Computed values

CsLi3Nb4S12 (space group Im-3)
functional: PBEsol
ΔE_f: -0.97 eV atom⁻¹

LaScTiIr2 (space group No. 119), (100) facet, 6.4 Å film
functional: optB86b-vdW
calculated band gap: 0.00 eV

Ag3TeSe2SF (space group No. 8)
functional: r2SCAN
ΔE_f: -0.36 eV atom⁻¹

tetradymite-type Sb2SeTe2, Ag_Sb defect, 1 in 14
functional: MS0
remark: doubtful: it includes the strain energy of another functional's geometry
ΔE_sub: 0.87 eV

RuRh2Pd (space group No. 166), (11-20) facet, 4.0 Å film
functional: HSE12
remark: doubtful: it includes the strain energy of another functional's geometry
surface energy: 2.27 J/m²

Ba2CdH6 (space group No. 139), neutral V_Ba defect, 45-atom cell
functional: AM05
calculated largest energy gap near the Fermi level: 1.452 eV
calculated HOMO-LUMO gap: 0.000 eV

ZrS2Br2, neutral V_S defect (site 1 of 2) in a sheet, 30-atom cell
functional: r2SCAN
remark: doubtful
electron affinity χ: 4.67 eV

Y2Ir4CuP3 (space group No. 115), neutral V_Cu defect, 40-atom cell
functional: HSE06
DOS near E_F (about ±0.4 eV): 0.226 states/eV per atom

Ca4InSb (space group No. 123)
functional: PBEsol
lowest optical phonon frequency at Γ (imaginary shown as negative): 81.27 cm^-1

GdCuS2 (space group No. 14), (100) facet, 12.5 Å film
functional: HSE06
ionization potential: 4.96 eV

MgPd2Ag6 (space group No. 12)
functional: MACE-MPA-0 (machine-learned potential)
remark: without LO-TO splitting
highest optical phonon frequency at Γ: 214 cm^-1

CaAl2Te4, (100) film, about 12 Å thick (on the ordered crystal's own axes), with Se for the outermost Te
functional: HSE06
calculated minimum direct energy gap: 2.610 eV